1. monoclinic ordered In0.25Al0.75P (Pc, monoclinic): LDA calculated widest gap near the Fermi level 1.703 eV, calculated gap between filled and empty levels 1.703 eV
2. monoclinic BBa2Ir2Sn2 (C2/m, monoclinic), Sb incorporated on the Sn sublattice, 1/8 substitution: r²SCAN density of states within about 0.4 eV of the Fermi level 0.391 states/eV per atom
3. monoclinic FeLaSi2 (P21/m, monoclinic): r2SCAN+rVV10 density of states within about 0.4 eV of the Fermi level 0.527 states/eV per atom
4. tetragonal AgPd2Sn (P4/mmm, tetragonal), Pt incorporated on the Pd sublattice (next to 8 Pd and 4 Sn), 1/16 substitution: PBEsol density of states within about 0.4 eV of the Fermi level 0.479 states/eV per atom
5. tetragonal CuNi2Ti(110) slab (P4/mmm, tetragonal), 10.7 Å thin film: r2SCAN+rVV10 surface energy 2.13 J/m²
6. trigonal Co3NiPt2Si3(11-20) slab (P3m1, trigonal), 5.7 Å thin film: PBEsol work function 4.97 eV
7. Ni8Ga2Sb (C2/m): PBEsol elastic Debye temperature 380.5 K
8. tetragonal Ga2SiV5 (I4/mcm, tetragonal), Al incorporated on the Ga sublattice, 25% Al substitution: r²SCAN lattice constant a 6.322 Å, lattice constant c 10.88 Å, mean distance from the doped site to its 9 nearest neighbours 2.521 Å, change in volume per atom 0.175 %
9. monoclinic ordered In0.4Al0.6P0.4As0.6 (C2, monoclinic): HSE06 shortest distance between two atoms 2.390 Å
10. monoclinic ordered Ba0.5Ca0.5N2 (C2, monoclinic), C incorporated on the N sublattice (site 2 of 2), 1/16 substitution: MGGAC density of states within about 0.4 eV of the Fermi level 0.436 states/eV per atom
11. tetragonal Ag2AsSbSr(100) slab (P4/nmm, tetragonal), 11.5 Å thin film: LDA density of states within about 0.2 eV of the Fermi level 0.478 states/eV per atom
12. monoclinic Au3O6Tl (C2/m, monoclinic), neutral interstitial He atom, cell size N_atoms = 30: r2SCAN+D3(BJ) largest shift of a host atom 0.084 Å
13. Sc4IrPd3 (P4/mmm), Li substituting for Pd (14-fold site), 1 in 12: MACE-MPA-0 (machine-learned potential) substitution energy 1.73 eV
14. tetragonal Au2RhSc (I4/mmm, tetragonal): r2SCAN+SOC density of states within about 0.2 eV of the Fermi level 0.336 states/eV per atom, mean Fermi velocity 3.825 10⁵ m/s
15. monoclinic ordered Hf0.5Zr0.5Ga (C2, monoclinic), neutral missing Ga atom (next to 2 Ga, 2 Hf and 5 Zr), 32-site supercell, all Δμ = 0 relative to the elemental phases: PBEsol defect formation energy 3.10 eV
16. Ga-III (I4/mmm), (101) surface, 9.5 Å film: HSE06 calculated band gap 0.00 eV [observed: bulk Ga (phase not stated): band gap 0 eV (a metal, no gap)]